formula & space group & case & theory & remark & result \\
\hline
TiVSnS6 & - & sheet, -1% biaxial strain in its plane & PBEsol & - & near-Fermi-level density of states (DOS, window half-width ≈ 0.2 eV) 0.434 states/eV per atom; strain energy 1.800 meV/atom; avg. in-plane σ$_{2D}$ (tension > 0) -0.869 N/m \\
LiCd & Fd-3m & lattice fixed to that of LiAl & PBE & - & near-Fermi-level density of states (DOS, window half-width ≈ 0.2 eV) 0.297 states/eV per atom; mean Fermi velocity ⟨v$_F$⟩ 11.01 10⁵ m/s \\
La2NiAlO6 & P4/mmm & - & PBE & doubtful & near-Fermi-level density of states (DOS, window half-width ≈ 0.2 eV) 0.098 states/eV per atom; spin polarization around the Fermi energy 2.40 %; largest on-site spin moment 0.228 μ_B \\
SrPbGe2O6 & P4/mmm & +2.25% uniaxial strain along [001], other dimensions held & PBEsol & - & near-Fermi-level density of states (DOS, window half-width ≈ 0.2 eV) 0.016 states/eV per atom; strain energy 4.670 meV/atom; axial stress under uniaxial loading (tensile positive) 6.036 GPa \\
CoPtAgAl & F-43m & - & revPBE & doubtful & near-Fermi-level density of states (DOS, window half-width ≈ 0.2 eV) 0.970 states/eV per atom; largest on-site spin moment 1.423 μ_B \\
BeCo & Pm-3m & - & PBEsol & - & near-Fermi-level density of states (DOS, window half-width ≈ 0.2 eV) 0.923 states/eV per atom; mean Fermi velocity ⟨v$_F$⟩ 3.552 10⁵ m/s; spin polarization around the Fermi energy -52.23 %; largest on-site spin moment 0.407 μ_B \\
SnGe & I-4m2 & - & SCAN & - & near-Fermi-level density of states (DOS, window half-width ≈ 0.2 eV) 0.437 states/eV per atom; mean Fermi velocity ⟨v$_F$⟩ 12.61 10⁵ m/s \\
WNbSi$_4$ & P4/mmm & - & PBEsol & - & near-Fermi-level density of states (DOS, window half-width ≈ 0.2 eV) 0.238 states/eV per atom; polarization-averaged intraband plasma energy 3.741 eV; intraband plasma frequency ω$_p$ (E ∥ ab) 4.287 eV; unscreened plasma frequency along c 2.286 eV; bulk resistivity × MFP, directional mean 21.93 10⁻¹⁶ Ω m²; ρλ perpendicular to the c-axis 16.86 10⁻¹⁶ Ω m² \\
WVCN & P2/m & - & LDA & - & near-Fermi-level density of states (DOS, window half-width ≈ 0.2 eV) 0.326 states/eV per atom \\
titanium monoxide (TiO) & P-6m2 & - & SCAN & doubtful & near-Fermi-level density of states (DOS, window half-width ≈ 0.2 eV) 0.024 states/eV per atom \\
TiFePt$_2$Ni$_4$ & Pmmm & - & PBEsol & - & near-Fermi-level density of states (DOS, window half-width ≈ 0.2 eV) 0.568 states/eV per atom; spin polarization around the Fermi energy -41.35 %; largest on-site spin moment 3.146 μ_B \\
Ba$_2$SnVO$_6$ & P4/mmm & - & rSCAN & - & near-Fermi-level density of states (DOS, window half-width ≈ 0.2 eV) 0.183 states/eV per atom; spin polarization around the Fermi energy 100 %; largest on-site spin moment 1.044 μ_B \\
chromium ditelluride (CrTe$_2$) & - & ultrathin sheet, uniaxially strained by -0.8% along a shortest lattice vector & r²SCAN & - & near-Fermi-level density of states (DOS, window half-width ≈ 0.2 eV) 0.391 states/eV per atom; spin polarization around the Fermi energy 50.48 %; largest on-site spin moment 2.984 μ_B \\
AlB2-type yttrium diboride & - & - & PBEsol & - & near-Fermi-level density of states (DOS, window half-width ≈ 0.2 eV) 0.326 states/eV per atom; mean Fermi velocity ⟨v$_F$⟩ 6.103 10⁵ m/s \\
Hf$_2$Nb & P-3m1 & - & LDA & - & near-Fermi-level density of states (DOS, window half-width ≈ 0.2 eV) 1.010 states/eV per atom \\
SrInVO$_4$ & I4mm & under 5 GPa & TPSS & doubtful: the average over energy may be far from the value at the Fermi level itself, and can even change the other way & near-Fermi-level density of states (DOS, window half-width ≈ 0.2 eV) 0.359 states/eV per atom \\
RhPtAl$_2$ & C2/m & - & r²SCAN & - & near-Fermi-level density of states (DOS, window half-width ≈ 0.2 eV) 0.540 states/eV per atom; mean Fermi velocity ⟨v$_F$⟩ 5.470 10⁵ m/s \\
InCuO & Cmme & at 15 GPa & PBEsol & - & near-Fermi-level density of states (DOS, window half-width ≈ 0.2 eV) 0.200 states/eV per atom \\
B$_3$AlN$_2$As$_2$ & P3m1 & lattice fixed to that of B$_3$AlN$_2$P$_2$ & PBEsol & - & near-Fermi-level density of states (DOS, window half-width ≈ 0.2 eV) 0.055 states/eV per atom \\
FeNiB$_2$ & Pmn2$_1$ & uniaxial strain ε = -0.75% along [100] & LDA & doubtful & near-Fermi-level density of states (DOS, window half-width ≈ 0.2 eV) 0.457 states/eV per atom \\
Mn$_3$Ni$_3$AsP$_2$ & P-6 & - & MS2 & - & near-Fermi-level density of states (DOS, window half-width ≈ 0.2 eV) 0.559 states/eV per atom; spin polarization around the Fermi energy -25.35 %; largest on-site spin moment 2.599 μ_B \\
YCI & - & ultrathin sheet, uniaxially strained by +3% along a shortest lattice vector & PBEsol & - & near-Fermi-level density of states (DOS, window half-width ≈ 0.2 eV) 0.282 states/eV per atom \\
TiMoSe4 & P-6m2 & on the lattice of WMoSe4 & rev-vdW-DF2 & - & near-Fermi-level density of states (DOS, window half-width ≈ 0.2 eV) 0.240 states/eV per atom \\
Cu2AuAl & Fm-3m & - & r²SCAN & - & near-Fermi-level density of states (DOS, window half-width ≈ 0.2 eV) 0.247 states/eV per atom; mean Fermi velocity ⟨v$_F$⟩ 13.06 10⁵ m/s \\
Bi$_2$AsTe$_3$ & P-3m1 & - & LDA & doubtful: the k-mesh, or the interpolation on it, may be too coarse & near-Fermi-level density of states (DOS, window half-width ≈ 0.2 eV) 0.725 states/eV per atom \\
CaPd$_2$Ge$_2$ & I4/mmm & - & LDA & - & near-Fermi-level density of states (DOS, window half-width ≈ 0.2 eV) 0.547 states/eV per atom \\
aluminum phosphide (AlP) & R-3m & - & r²SCAN & - & near-Fermi-level density of states (DOS, window half-width ≈ 0.2 eV) 0.411 states/eV per atom; mean Fermi velocity ⟨v$_F$⟩ 14.86 10⁵ m/s \\
ZrTaCoSi$_2$ & I-4m2 & (001)-plane biaxial strain: -2% & PBEsol & - & near-Fermi-level density of states (DOS, window half-width ≈ 0.2 eV) 0.748 states/eV per atom; spin polarization around the Fermi energy 3.42 %; largest on-site spin moment 1.075 μ_B \\
bismuth antimonide (BiSb) & P4/mmm & starting from the Pm structure & WC & - & near-Fermi-level density of states (DOS, window half-width ≈ 0.2 eV) 0.579 states/eV per atom \\
TaWZr$_2$Si$_4$ & Pmmm & under 2.5 GPa & PBE & - & near-Fermi-level density of states (DOS, window half-width ≈ 0.2 eV) 0.566 states/eV per atom \\
FeIrNi$_2$ & Pmm2 & under 3 GPa & PW91 & - & near-Fermi-level density of states (DOS, window half-width ≈ 0.2 eV) 1.273 states/eV per atom; spin polarization around the Fermi energy -6.70 %; largest on-site spin moment 2.743 μ_B \\
Ni$_5$Zn$_4$Ga & P4/m & uniaxial strain ε = -3.6% along [001] & PBEsol & - & near-Fermi-level density of states (DOS, window half-width ≈ 0.2 eV) 0.449 states/eV per atom \\